Calculated properties

When Pb₂SnMgSe₄ [Pm, monoclinic] is calculated with DFT-r2SCAN, the harmonic average of the effective mass of holes over crystal directions is 0.499 m₀. When In₄AlPSb₄ [R3m, rhombohedral] is calculated with DFT-r2SCAN, the V/N is 32.1 Å³/atom. When TiZr2S2Se4 [C2/m] (+2.25% biaxial strain in the (010) plane) is calculated with DFT (LDA) (remark: doubtful: the gap is so narrow that the bands may be crossed or inverted), the theoretical E_g (direct) is 0.043 eV. When pyrite-type palladium diselenide is calculated with SG4, the wavenumber of the lowest-lying optical phonon at the Brillouin zone centre (negative if imaginary) is 59.26 cm-1. When ZrSnSe₂Te₂ [P2/m, monoclinic] is calculated with r2SCAN+rVV10, the V/N is 29.7 Å³/atom. We ran DFT-r2SCAN on SrCaAuAg [Amm2, orthorhombic] and found that its V/N is 28.2 Å³/atom. When Ca₂BiSb₂ [Immm, orthorhombic] is calculated with DFT-HSE06, the theoretical energy band gap is 0.00 eV. When KSrAs [F4̄3m, cubic] is calculated with SevenNet-l3i5 (machine-learned potential), the Hill-averaged shear modulus G_H is 10.12 GPa, the aggregate Young's modulus Y (VRH) is 26.51 GPa, the C11 is 44.12 GPa, the C12 is 12.71 GPa, the C44 is 7.49 GPa and the Hill-averaged Poisson ratio is 0.309.